Computed values

Q: What does r2SCAN give for K$_2$Se$_3$ (space group Cmc2$_1$)?
A: The mean mass of the heavier carrier is 2.13 mₑ.